1. L10 AuCu (P4/mmm), +2% uniaxial strain along [100]: DFT (PBEsol) density of electronic states g(E) within roughly 0.2 eV on either side of the Fermi level 0.284 states/eV per atom, mean carrier speed at the Fermi energy 9.740 10⁵ m/s, axial stress under uniaxial loading (tensile positive) 0.603 GPa
2. PdPtHfAl (#216): r²SCAN+D3(BJ)-ATM density of electronic states g(E) within roughly 0.2 eV on either side of the Fermi level 0.504 states/eV per atom, mean carrier speed at the Fermi energy 5.327 10⁵ m/s
3. Ni$_{2}$Rh$_{4}$Ti$_{2}$B (#139): DFT-LDA density of electronic states g(E) within roughly 0.2 eV on either side of the Fermi level 0.651 states/eV per atom
4. SnSc$_{2}$Te$_{4}$ (#65): LDA+SOC density of electronic states g(E) within roughly 0.2 eV on either side of the Fermi level 0.417 states/eV per atom
5. NiTeSe (#156): r²SCAN+SOC density of electronic states g(E) within roughly 0.2 eV on either side of the Fermi level 0.458 states/eV per atom, mean carrier speed at the Fermi energy 4.976 10⁵ m/s
6. Ag$_{2}$Mg$_{2}$Ca (#139): SCAN density of electronic states g(E) within roughly 0.2 eV on either side of the Fermi level 0.458 states/eV per atom
7. WLuMgCaO$_{6}$ (#8): r2SCAN meta-GGA density of electronic states g(E) within roughly 0.2 eV on either side of the Fermi level 0.445 states/eV per atom
8. ordered Ba$_{0.5}$Sr$_{0.5}$ (#164): DFT-LDA density of electronic states g(E) within roughly 0.2 eV on either side of the Fermi level 1.409 states/eV per atom, mean carrier speed at the Fermi energy 2.057 10⁵ m/s
9. Al$_{5}$PtNbTi (#25): WC density of electronic states g(E) within roughly 0.2 eV on either side of the Fermi level 0.495 states/eV per atom
10. ScLuLa$_{6}$O$_{2}$ (#225), +0.5% (001) biaxial strain: r²SCAN+D3(BJ) density of electronic states g(E) within roughly 0.2 eV on either side of the Fermi level 0.820 states/eV per atom, E$_{strain}$ 0.396 meV/atom, average in-plane normal stress (+ tensile, − compressive) 0.491 GPa
11. OsNi5 (Cmmm): DFT (PBEsol) density of electronic states g(E) within roughly 0.2 eV on either side of the Fermi level 1.383 states/eV per atom, shear modulus (VRH average) 119.1 GPa, Young's modulus (Voigt–Reuss–Hill average) 310.3 GPa, Poisson's ratio (Voigt–Reuss–Hill average) 0.302, isotropic aggregate V$_{P}$ 5.869 km/s, shear sound speed (polycrystalline) 3.123 km/s
12. HfPd3Zn2 (P4/mmm), on the lattice of NbPd3Zn2: GAM density of electronic states g(E) within roughly 0.2 eV on either side of the Fermi level 0.447 states/eV per atom
13. InCu2SiS4 (I-42m), on the lattice of AuCu2SiS4: TM density of electronic states g(E) within roughly 0.2 eV on either side of the Fermi level 0.247 states/eV per atom
14. Cu$_{5}$ScS (#123): DFT (PBEsol) density of electronic states g(E) within roughly 0.2 eV on either side of the Fermi level 0.515 states/eV per atom
15. Li5Se (P-62m): HSE06 hybrid DFT density of electronic states g(E) within roughly 0.2 eV on either side of the Fermi level 0.319 states/eV per atom
16. Na2Ga2STe3 (P3m1): r²SCAN+D3(BJ) density of electronic states g(E) within roughly 0.2 eV on either side of the Fermi level 0.808 states/eV per atom
17. Zn$_{2}$Li$_{2}$CaBa (#164): r2SCAN meta-GGA density of electronic states g(E) within roughly 0.2 eV on either side of the Fermi level 0.772 states/eV per atom
18. WNiSi2 (Cm): HSE06 hybrid DFT density of electronic states g(E) within roughly 0.2 eV on either side of the Fermi level 0.303 states/eV per atom, mean carrier speed at the Fermi energy 5.192 10⁵ m/s
19. AlCoTi (#107), -0.5% [001] uniaxial strain: r2SCAN meta-GGA density of electronic states g(E) within roughly 0.2 eV on either side of the Fermi level 0.927 states/eV per atom, mean carrier speed at the Fermi energy 2.200 10⁵ m/s, unscreened plasma energy averaged over polarisation directions 3.377 eV, Drude plasma frequency for light polarized in the basal plane 3.281 eV, ħω_p,c 3.561 eV, (ρλ)_avg over directions 12.93 10⁻¹⁶ Ω m²
20. In2SnBi2 (C2/m), +1% biaxial strain in the (100) plane: MS-B86bl (remark: doubtful) density of electronic states g(E) within roughly 0.2 eV on either side of the Fermi level 0.444 states/eV per atom, E$_{strain}$ 0.820 meV/atom
21. Pd$_{3}$Ca$_{2}$Si (#166), +2% (11$\bar{2}$0) biaxial strain: optPBE-vdW density of electronic states g(E) within roughly 0.2 eV on either side of the Fermi level 0.328 states/eV per atom, E$_{strain}$ 8.078 meV/atom, average in-plane normal stress (+ tensile, − compressive) 3.338 GPa
22. BaSrNb2O6 (Fm-3m), at 2.5 GPa: r2SCAN meta-GGA density of electronic states g(E) within roughly 0.2 eV on either side of the Fermi level 0.241 states/eV per atom
23. ordered Mo$_{1.5}$W$_{0.5}$N (#25), +1% [001] uniaxial strain: MN15-L density of electronic states g(E) within roughly 0.2 eV on either side of the Fermi level 0.355 states/eV per atom
24. PdNiV$_{4}$ (#65), ε$_{biax}$ = +3% in the (001) plane, all other strains zero: HSE06 hybrid DFT density of electronic states g(E) within roughly 0.2 eV on either side of the Fermi level 0.688 states/eV per atom, E$_{strain}$ 30.83 meV/atom, average in-plane normal stress (+ tensile, − compressive) 11.91 GPa
25. Au$_{2}$MgCaSi (#119): HSEsol density of electronic states g(E) within roughly 0.2 eV on either side of the Fermi level 0.433 states/eV per atom
26. In$_{4}$S$_{3}$ (#166): optB86b-vdW (remark: doubtful) density of electronic states g(E) within roughly 0.2 eV on either side of the Fermi level 0.395 states/eV per atom
27. V3NbN4 (I4/mmm): HSE06 hybrid DFT density of electronic states g(E) within roughly 0.2 eV on either side of the Fermi level 0.547 states/eV per atom
28. AuB (#164): HSE06 hybrid DFT density of electronic states g(E) within roughly 0.2 eV on either side of the Fermi level 0.252 states/eV per atom, mean carrier speed at the Fermi energy 10.71 10⁵ m/s
29. SnHf$_{2}$ (#139): PBEsol+SOC density of electronic states g(E) within roughly 0.2 eV on either side of the Fermi level 0.546 states/eV per atom
30. Pt$_{3}$Hf$_{5}$ (#115), +3% [001] uniaxial strain, lateral dimensions fixed: DFT (PBEsol) density of electronic states g(E) within roughly 0.2 eV on either side of the Fermi level 0.731 states/eV per atom, E$_{strain}$ 17.09 meV/atom, axial stress under uniaxial loading (tensile positive) 9.371 GPa
31. Ni$_{2}$HfLa (#38): HSE06 hybrid DFT density of electronic states g(E) within roughly 0.2 eV on either side of the Fermi level 0.585 states/eV per atom, mean carrier speed at the Fermi energy 4.500 10⁵ m/s
32. Co$_{2}$ZrCa (#123), with the lattice vectors of CaZrIr$_{2}$: HSE12 density of electronic states g(E) within roughly 0.2 eV on either side of the Fermi level 0.545 states/eV per atom, spin polarization around the Fermi energy -20.67 %, largest local spin magnetic moment μ$_{spin}$ 1.737 Bohr magnetons